DFT results

Q: What does r²SCAN on HSE06 geometries give for Rh on In's site in bixbyite In2O3 in Ia-3 (charge +2, spin 1, on the In site with 6 O at a mean 2.18 Å, about Ci symmetry, nucleus: In with 6 O at 2.12 to 2.28 Å, 3.35 Å from the atom with the most spin, mean of 2 alike) (remark: the isotropic part lacks core polarization)?
A: The Fermi contact hyperfine parameter a of ¹¹⁵In is -10.7 MHz and the axial hyperfine parameter b for indium-115 (with A∥ = a + 2b) is 0.31 MHz.

Q: What does HSE06 hybrid DFT give for Se on P's site next to a vacancy of In in zinc-blende InP in F-43m (charge -1, spin 1/2, about Cs symmetry, nucleus: In with 4 P at 2.55 to 2.57 Å, 2.55 Å from the atom with the most spin) (remark: the isotropic part lacks core polarization)?
A: The Fermi contact hyperfine parameter a of ¹¹⁵In is -100 MHz and the axial hyperfine parameter b for indium-115 (with A∥ = a + 2b) is -1.68 MHz.